{"compound": "wurtzite AlN", "space_group": "P63mc", "system": "Pd on Al's site, charge -1, spin 1, about Cs symmetry, nucleus: Al with 4 N at 1.89 to 1.91 Å, 4.94 Å from the atom with the most spin", "method": "DFT-HSE06", "remark": "the isotropic part lacks core polarization", "principal ²⁷Al hyperfine value (smallest in size) [MHz]": 4.48, "principal ²⁷Al hyperfine value (middle in size) [MHz]": 4.50, "principal ²⁷Al hyperfine value (largest in size) [MHz]": 6.51}
{"compound": "theta-Al2O3", "space_group": "C2/m", "system": "F on O's site next to Mg on Al's site, charge +1, spin 1/2, on the O site with 3 Al at a mean 1.83 Å and the Al site with 6 O at a mean 1.93 Å, about C1 symmetry, nucleus: Al with 4 O at 1.73 to 1.83 Å, 1.83 Å from the atom with the most spin", "method": "DFT-HSE06", "remark": "HSE06, which gave the structure, may spread the hole too far; the isotropic part lacks core polarization", "principal ²⁷Al hyperfine value (smallest in size) [MHz]": -19.4, "principal ²⁷Al hyperfine value (middle in size) [MHz]": -23.3, "principal ²⁷Al hyperfine value (largest in size) [MHz]": -23.4}